Computed values

crystal	space group	system	method	result
Y6InBiO2	Fm-3m	+1% uniaxial strain along [110]	hybrid DFT (HSE06)	lowest optical phonon frequency at Γ (imaginary shown as negative) 61.96 1/cm
LuNbO4	Cmcm	-	DFT (PBEsol)	lowest optical phonon frequency at Γ (imaginary shown as negative) 82.53 1/cm; average high-frequency dielectric constant 3.815; long-wavelength refractive index n∞ averaged over polarisation directions 1.953